First-principles data

With r²SCAN, we obtain for a defect pair of a missing O atom and H in an interstitial position in quartz (SiO2) (space group #154) (q = -1) (remark: such values missed their lab check) an initial-state O 1s binding-energy shift from the perfect crystal (one atom 2.2 Å from the defect's centre) of -1.66 eV, an initial-state O 1s binding-energy shift from the perfect crystal (one atom 2.3 Å from the defect's centre) of -1.62 eV, an initial-state O 1s binding-energy shift from the perfect crystal (one atom 2.7 Å from the defect's centre, the lower in value of 2 sorts there) of -2.06 eV, an initial-state O 1s binding-energy shift from the perfect crystal (one atom 2.7 Å from the defect's centre, the higher in value of 2 sorts there) of -1.04 eV, an initial-state O 1s binding-energy shift from the perfect crystal (one atom 3.0 Å from the defect's centre) of -0.97 eV and an initial-state O 1s binding-energy shift from the perfect crystal (mean over 2 atoms 3.1 Å from the defect's centre) of -0.70 eV.